Simulation summary

[rev-vdW-DF2] reaction Ir(C2H4)2(acac)* + H* → Ir(C2H4)2* + Hacac* on Ir(100), Hacac: acetylacetone (enol), acac: acetylacetonate (remark: the saddle is only one stage's, and another may be higher; DFT didn't follow the whole path; an earlier saddle may be higher): TS Ir···O distance (bond cleavage) = 3.00 Å, O–H distance in the transition state, forming bond = 1.31 Å, imaginary frequency of the transition state (magnitude, rigid slab) = 1326 cm^-1, Bader charge on the adsorbate in the transition state (net) = -0.20 e, zero-point energy contribution to the forward activation barrier = -0.01 eV